Simulation summary

crystal; space group; case; functional; average volume per atom [Å^3/atom]
orthorhombic TiNb2Mo3; Cmm2, orthorhombic; +1.2% biaxial strain parallel to (100); vdW-DF2; 18